Computed values

| Compound | Space group | Case | Method | Remark | Result | experimental value |
|---|---|---|---|---|---|---|
| B7 Fe3 O14 | Cc | for T = 300 K | r2SCAN+U | - | lattice thermal conductivity (a) 12 W/(m K); lattice thermal conductivity (b) 12 W/(m K); lattice thermal conductivity (c) 12 W/(m K) | - |
| P5 Tm1 | P2₁/m | for T = 300 K | r2SCAN | - | lattice thermal conductivity (a) 6.5 W/(m K); lattice thermal conductivity (b) 8.9 W/(m K); lattice thermal conductivity (c) 7.8 W/(m K) | - |
| Ca1 Fe2 O14 P4 | P1̄ | for T = 300 K | r2SCAN+U | - | lattice thermal conductivity (a) 2.7 W/(m K); lattice thermal conductivity (b) 2.9 W/(m K); lattice thermal conductivity (c) 2.2 W/(m K) | - |
| F6 Na2 Sn1 | P4₂/mnm | for T = 300 K | r2SCAN | - | lattice thermal conductivity (a) 2.1 W/(m K); lattice thermal conductivity (b) 2.1 W/(m K); lattice thermal conductivity (c) 1.8 W/(m K) | - |
| B1 Ba1 Li1 O3 | P2₁/c | for T = 300 K | r2SCAN | - | lattice thermal conductivity (a) 1.6 W/(m K); lattice thermal conductivity (b) 1.8 W/(m K); lattice thermal conductivity (c) 1.8 W/(m K) | - |
| Cu2 Ge1 S4 Sr1 | P3₂21 | for T = 300 K | r2SCAN | - | lattice thermal conductivity (a) 1.8 W/(m K); lattice thermal conductivity (b) 1.8 W/(m K); lattice thermal conductivity (c) 1.7 W/(m K) | - |
| MgRuIrO6 | P-31c | at 600 K | r2SCAN | metallic, and in good metals electrons carry most of the heat; the lattice part leaves out scattering by electrons, so may be too high | lattice thermal conductivity 8.3 W/(m K); isotopically pure lattice thermal conductivity 8.4 W/(m K); lattice thermal conductivity in 100 nm grains 5.4 W/(m K); lattice thermal diffusivity 2.2 mm²/s; isochoric heat capacity 3.76 MJ/(m³ K); heat capacity weighted anharmonic linewidth percent of frequency 2.1 | - |
| alpha-MnF₄ | - | for T = 300 K | r2SCAN+U | - | lattice thermal conductivity (a) 3.2 W/(m K); lattice thermal conductivity (b) 3.2 W/(m K); lattice thermal conductivity (c) 0.96 W/(m K) | - |
| Co1 Cr3 O12 Y4 | P1̄ | for T = 600 K | r2SCAN+U | - | lattice thermal conductivity (a) 4.8 W/(m K); lattice thermal conductivity (b) 4.7 W/(m K); lattice thermal conductivity (c) 4.8 W/(m K) | - |
| Al1 Ca3 Sb3 | Pnma | for T = 300 K | r2SCAN+rVV10 | - | lattice thermal conductivity (a) 1.8 W/(m K); lattice thermal conductivity (b) 2.8 W/(m K); lattice thermal conductivity (c) 1.2 W/(m K) | - |
| InS | C2/m | at 600 K | r2SCAN+rVV10 | - | lattice thermal conductivity 2.5 W/(m K); isotopically pure lattice thermal conductivity 2.5 W/(m K); lattice thermal conductivity in 100 nm grains 1.9 W/(m K); lattice thermal diffusivity 1.5 mm²/s; isochoric heat capacity 1.73 MJ/(m³ K); heat capacity weighted anharmonic linewidth percent of frequency 4.6 | - |
| Eu1 F10 K5 Li2 | Pnma | for T = 300 K | r2SCAN | - | lattice thermal conductivity 1.0 W/(m K); isotopically pure lattice thermal conductivity 1.0 W/(m K); lattice thermal conductivity in 100 nm grains 0.98 W/(m K); lattice thermal diffusivity 0.42 mm²/s; isochoric heat capacity 2.46 MJ/(m³ K); heat capacity weighted anharmonic linewidth percent of frequency 5.5 | - |
| calcium-ferrite-type CaCr₂O₄ | - | for T = 600 K | r2SCAN+U | - | lattice thermal conductivity 9.3 W/(m K); isotopically pure lattice thermal conductivity 9.4 W/(m K); lattice thermal conductivity in 100 nm grains 7.2 W/(m K); lattice thermal diffusivity 2.5 mm²/s; isochoric heat capacity 3.72 MJ/(m³ K); heat capacity weighted anharmonic linewidth percent of frequency 1.6 | - |
| Cu2CrS4 | P-42m | at 600 K | r2SCAN+rVV10 | - | lattice thermal conductivity 4.0 W/(m K); isotopically pure lattice thermal conductivity 4.0 W/(m K); lattice thermal conductivity in 100 nm grains 2.9 W/(m K); lattice thermal diffusivity 2.0 mm²/s; isochoric heat capacity 2.01 MJ/(m³ K); heat capacity weighted anharmonic linewidth percent of frequency 3.3 | - |
| Cu2 S4 Sn1 Zn1 | Pmn2₁ | for T = 300 K | r2SCAN | - | lattice thermal conductivity (a) 9.5 W/(m K); lattice thermal conductivity (b) 8.3 W/(m K); lattice thermal conductivity (c) 9.2 W/(m K) | Cu2 S4 Sn1 Zn1 (I-4): thermal conductivity 4.72 W/(m K) (300 K) |
| Cr1 Er1 O3 | Pnma | for T = 300 K | r2SCAN+U | - | lattice thermal conductivity 9.0 W/(m K); isotopically pure lattice thermal conductivity 9.0 W/(m K); lattice thermal conductivity in 100 nm grains 4.9 W/(m K); lattice thermal diffusivity 3.1 mm²/s; isochoric heat capacity 2.92 MJ/(m³ K); heat capacity weighted anharmonic linewidth percent of frequency 1.4 | - |